DFT results

Formula	Space group	Case	Functional	Remark	Result
4Ha-tantalum(IV) selenide	-	point defect La(Ta) (site 2 of 3), substituted fraction x = 1/16	r2SCAN	doubtful: the cells may differ in a second way, such as a distortion that only some of them made, so their differences needn't come from the stated change	DOS within ~0.4 eV of EF 0.528 states/eV per atom
VRh3	Pm-3m	Au substituting for Rh, 1 in 24	optB88-vdW	-	DOS within ~0.4 eV of EF 0.845 states/eV per atom
C₂PS₃Y₆	No. 12	-	PBEsol	-	DOS within ~0.4 eV of EF 0.163 states/eV per atom
hexagonal vanadium diboride	-	point defect Br(B), substituted fraction x = 1/16	SCAN	-	DOS within ~0.4 eV of EF 0.460 states/eV per atom
LaScZn₂	No. 123	neutral point defect Znᵢ, supercell size: 32 atoms	HSE12s	-	DOS within ~0.4 eV of EF 0.633 states/eV per atom
IrPt	No. 129	point defect Rh(Ir), substituted fraction x = 1/16	MS-B86bl	doubtful: the average over energy may be far from the value at the Fermi level itself, and can even change the other way	DOS within ~0.4 eV of EF 1.138 states/eV per atom
In₂Pd₂Sc	No. 164	-	r2SCAN	-	DOS within ~0.4 eV of EF 0.344 states/eV per atom
Ba₂LaO₇Ti₂	No. 139	-	PBEsol	-	DOS within ~0.4 eV of EF 0.302 states/eV per atom
NbS₂Se₆W₃	No. 44	point defect Ga(W) (next to 6 Se), substituted fraction x = 1/6	optB88-vdW	-	DOS within ~0.4 eV of EF 0.494 states/eV per atom
Ga₂SbY	No. 123	neutral point defect Y(Sb), supercell size: 32 atoms	PBEsol	-	DOS within ~0.4 eV of EF 0.451 states/eV per atom
Fe₂Nb	No. 227	point defect Zn(Fe), substituted fraction x = 1/16	HSE06	-	DOS within ~0.4 eV of EF 0.653 states/eV per atom; near-EF spin polarization 33.79 %; maximum atom-resolved spin moment 2.823 Bohr magnetons
CaGe₂Pd₅Y	No. 123	point defect As(Ge), substituted fraction x = 1/8	OFR2	-	DOS within ~0.4 eV of EF 0.461 states/eV per atom
Ni₆TaZn	No. 123	point defect W(Ta), substituted fraction x = 1/4	r2SCAN+rVV10	-	DOS within ~0.4 eV of EF 0.701 states/eV per atom
IrSn	No. 164	point defect Si(Sn), substituted fraction x = 1/18	r2SCAN	-	DOS within ~0.4 eV of EF 0.367 states/eV per atom
HgIr₂O₆	No. 162	neutral point defect Irᵢ, supercell size: 27 atoms	PBEsol	-	DOS within ~0.4 eV of EF 0.609 states/eV per atom; maximum atom-resolved spin moment 0.000 Bohr magnetons
Sc₂SiZn₃	No. 69	neutral point defect v(Sc) (next to 2 Sc, 4 Si and 8 Zn), supercell size: 36 atoms	HSE06	-	DOS within ~0.4 eV of EF 0.397 states/eV per atom
AlN₂RuTi₄	No. 187	point defect Ir(Ru), substituted fraction x = 1/4	r2SCAN+SOC	-	DOS within ~0.4 eV of EF 0.521 states/eV per atom
LaNi2In	Pmma	Ga substituting for In, 1 in 8	r2SCAN	-	DOS within ~0.4 eV of EF 0.647 states/eV per atom
Ag5Au3CuSn2	Cm	-	r2SCAN+SOC	-	DOS within ~0.4 eV of EF 0.318 states/eV per atom
Fe₂NS₃	No. 6	-	PBEsol	-	DOS within ~0.4 eV of EF 0.516 states/eV per atom; near-EF spin polarization -28.10 %; G_Hill 132.7 GPa; Hill-averaged Young's modulus 323.7 GPa; highest Γ-point phonon frequency of the simulation cell 529.7 cm⁻¹; maximum atom-resolved spin moment 0.748 Bohr magnetons
HfPt₃Se₆Te₂	No. 156	point defect Bi(Se) (site 2 of 6), substituted fraction x = 1/18	rev-vdW-DF2	-	DOS within ~0.4 eV of EF 0.306 states/eV per atom
L12 Ir₃V	-	-	HSE06	-	DOS within ~0.4 eV of EF 0.364 states/eV per atom
Au₇Mn	No. 139	neutral point defect v(Mn), supercell size: 32 atoms	PBEsol	-	DOS within ~0.4 eV of EF 0.378 states/eV per atom; near-EF spin polarization -8.58 %; M_tot per cell 4.574 Bohr magnetons; maximum atom-resolved spin moment 4.247 Bohr magnetons
Pd₅Ti₃	No. 123	point defect Ir(Ti) (next to 9 Pd and 5 Ti), substituted fraction x = 1/12	optB88-vdW	-	DOS within ~0.4 eV of EF 0.704 states/eV per atom